Computed values

PET-OMat-S (machine-learned potential) predicts that Sc$_{2}$S [No. 129] (under biaxial strain of -0.75% in the (100) plane) has a volume of 21 Å³ per atom.